With PET-OMat-S (machine-learned potential), we obtain for Ni2Al3In3 (space group P2/m) an incompressibility of 64 GPa.
Calculations on Ta2AsP (space group Imm2, No. 44) with DFT-PBEsol yield an incompressibility of 205 GPa.